1. Ag3VSe4 (P-43m): r2SCAN+rVV10 and r2SCAN (remark: signs depend on the cell's orientation) piezoelectric tensor component e14 -0.11 C/m2
2. K3ScSb2O6 (P-3m1, No. 164), at 300 kelvin: r²SCAN κ_L along a in a single 100 nm grain 3.1 W m-1 K-1, κ_L ∥ b (within one 100 nm grain) 3.1 W m-1 K-1, intragrain lattice thermal conductivity along c for a grain size of 100 nm 1.2 W m-1 K-1
3. rhombohedral ScF3 (R-3c, No. 167), p-type carriers: HSE06 + SOC (remark: The holes are so heavy that they may hop rather than move in bands, which the calculation assumes) thermopower S with 1e+18 carriers/cm³ at room temperature 834 μV/K, thermopower S with 1e+19 carriers/cm³ at room temperature 636 μV/K, thermopower S with 1e+20 carriers/cm³ at room temperature 438 μV/K, thermopower S with 1e+21 carriers/cm³ at room temperature 240 μV/K
4. CoB2O4 (C2/c), at 600 K: r2SCAN+U phonon frequency below which 50% of the heat is carried for a grain size of 100 nm 202 cm-1, phonon frequency below which 90% of the heat is carried for a grain size of 100 nm 709 cm-1
5. CoMnAsO6 (C2/c): r2SCAN+U (remark: without LO-TO splitting) ω_max(Γ) 721 cm-1
6. Mg2CrV3O8 (R-3, No. 148): r2SCAN+U rms displacement of Mg along c at 298 K 0.070 Å, u_rms of Mg perpendicular to c at 298 K 0.070 Å, rms displacement of Cr along c at 298 K 0.057 Å, u_rms of Cr perpendicular to c at 298 K 0.060 Å, rms displacement of V along c at 298 K 0.063 Å, u_rms of V perpendicular to c at 298 K 0.061 Å
7. CuIn2S4 (I-4, No. 82), at 300 kelvin: r²SCAN (remark: metallic, and in good metals electrons carry most of the heat; the lattice part leaves out scattering by electrons, so may be too high) phonon thermal conductivity along the a axis 3.3 W m-1 K-1, lattice thermal conductivity along the b axis 3.3 W m-1 K-1, κ_lat (c axis) 4.5 W m-1 K-1
8. Ho(OH)2Cl (P2_1/m, No. 11): r²SCAN (remark: 4f levels left out) fixed-lattice el-ph contribution to dE_g/dT at room temperature -0.73 meV/K, electron-phonon zero-point renormalization of the band gap (fixed lattice) -398 meV, constant-volume vibrational band-gap renormalisation at room temperature -522 meV
9. Sc2Pt3Si2 (Pbam): HSE06 + SOC intrinsic carrier concentration at room temperature 5e+20 cm^-3, intrinsic carrier concentration at 600 K 5.5e+20 cm^-3, intrinsic carrier concentration at 900 K 6.3e+20 cm^-3
10. Mn(H2PO4)2·2H2O (P2_1/c, No. 14): r2SCAN+U+rVV10 per cent change in a-axis length for a unit-cell volume change of 1 per cent 0.51, relative change in lattice constant b (%) for a volume expansion of 1% 0.09, percent change in lattice parameter c per 1% change in volume 0.14
11. Ge8Te7Se (R3m, No. 160): r2SCAN+rVV10 and r2SCAN band center of the strongest IR absorption 95 cm-1, band strength A of the most intense IR absorption 5989 km/mol, total infrared absorption intensity 11579 km/mol, highest polar LO phonon frequency 191 cm-1
12. BaAgAuSe2 (Cmme, No. 67): r2SCAN + SOC (remark: The undoped crystal's own electrons and holes change the coefficient by 10 μV/K or more up to 10¹⁸ per cm³ at 900 K, and the second set's often at heavier doping and lower temperature too. Those values hang on the gap, and on giving electrons and holes the same relaxation time. r2SCAN usually makes a gap too narrow. HSE06 gives these bands a gap of 1.26 eV) ratio of electrical conductivity to relaxation time at 600 K without doping 0.0013 ×10¹⁸ per Ω m s, ratio of electrical conductivity to relaxation time at 900 K without doping 0.042 ×10¹⁸ per Ω m s